[r2SCAN+D3(BJ)-ATM] ZnInGa in P4/nmm: density of states within about 0.4 eV of the Fermi level = 0.373 states/eV per atom